Simulation summary

| Formula | Case | Functional | Result |
|---|---|---|---|
| aluminium antimonide | C at the Al position, net charge +1 e | r2SCAN | distance from C to Sb (the 4 nearest Sb) 2.32 Å; stretching force constant between C and Sb (the 4 nearest Sb) 4.0 eV/Å² |
| gallium(III) antimonide | C at the Ga position, net charge +1 e | PBEsol | distance from C to Sb (the 4 nearest Sb) 2.31 Å |